With the study of doping limits (r²SCAN+rVV10, against HSE06's band edges), we obtain for ordered Sn₀.₁Ge₀.₉ [I4̄] a p-type doping limit above the valence-band top of -1.56 eV and a n-type doping limit below the conduction-band bottom of -0.45 eV. Calculations on rock-salt MgS [Fm3̄m] with the study of doping limits (r²SCAN+rVV10, against HSE06's band edges) yield a p-type doping limit above the valence-band top of -0.09 eV and a n-type doping limit below the conduction-band bottom of 0.08 eV.